DFT results

formula & space group & system & theory & result \\
\hline
ScInSiS & P3m1, trigonal & - & PBE+D3(BJ) & lowest optical-branch frequency at the BZ center (negative for an imaginary mode) 80.90 cm^-1 \\
YSc2GaN4 & C2/m & -3.6% uniaxial strain along [001], other dimensions held & PBEsol & average nearest-neighbor distance ⟨dNN⟩ 2.119 Å; distance from nitrogen to the closest atom in its first coordination shell 2.060 Å; longest N bond length in the first coordination shell 2.535 Å \\